- H interstitial defect in a low-density amorphous InGaZnO4 network (5.24 g cm⁻³), H in a hydroxyl, charge state q = -1, hydroxyl O attached to Zn at 2.05 Å and to In at 2.16 Å, next O 2.98 Å from this H: DFT (r2SCAN) (remark: a learned potential made the glass; this method's wavenumbers just missed their lab check) harmonic O-H stretch wavenumber 3792 cm-1, O-H bond length 0.962 Å, Bader charge of H 0.55 e